## m-Hf0.5Zr0.5O2 (111) slab in vacuum (P21/c, 5 cation layers), Hf and Zr in alternate planes, with 3 H2O taken up on each face per 49 Å² cell
r2SCAN+rVV10 results
remark: not checked against measurements; sensitive to the arrangement of H
average bond length d of OH with 2 cation neighbors on the lower-vacuum-level side: 2.14 Å
average Bader charge of OH bonded to 2 cations on the surface with the lower vacuum level: -0.68 e
mean d(cation–H2O) for H2O bonded to 1 cation on the face with lower E_vac: 2.31 Å
mean net charge per H2O from Bader analysis (bound to 1 cation, lower-vacuum-level face): 0.02 e

## m-HfO2 (-111) slab in vacuum (P21/c, 2 cation layers), with 4 H2O taken up on each face per 44 Å² cell
r2SCAN+rVV10 results
remark: not checked against measurements
⟨d_M–OH⟩ for surface μ_2-OH: 2.18 Å
average Bader charge of surface OH bonded to 2 cations: -0.69 e
average Bader charge of surface H2O not bonded to any cation: -0.02 e
mean d(M–H2O) for surface H2O bonded to 1 cation: 2.33 Å
mean net Bader charge of H2O attached to 1 cation at the surface: 0.00 e